According to r2SCAN+rVV10, melt-quenched amorphous Ge₄₈Te₃₇S₁₅ (remark: a learned potential made the glass) has a harmonic heat capacity (500 K) of 0.282 J/(g K) and a harmonic heat capacity (600 K) of 0.284 J/(g K).